{"formula": "InAlBi2", "sg": "I-42d", "xc": "r2SCAN+rVV10", "density [g/cm³]": 6.70, "energy above competing phases [meV/atom]": 13, "cohesive energy [eV/atom]": 2.88, "states at Fermi level [per eV per atom]": 0.00}
{"formula": "Mg₂CoSe₃", "sg": "#31", "xc": "r2SCAN+rVV10", "density [g/cm³]": 4.65, "energy above competing phases [meV/atom]": 23, "cohesive energy [eV/atom]": 3.85}
{"formula": "MgScV2MoN5", "sg": "P63mc", "xc": "PBEsol", "density [g/cm³]": 5.97, "energy above competing phases [meV/atom]": 128, "states at Fermi level [per eV per atom]": 0.39}
{"formula": "gallium(I) selenide", "sg": "#164", "xc": "r2SCAN+rVV10", "density [g/cm³]": 5.29, "energy above competing phases [meV/atom]": 42, "cohesive energy [eV/atom]": 3.33, "states at Fermi level [per eV per atom]": 0.10, "experiment": "Ga2Se (phase not stated): density = 5.02 g/cm³"}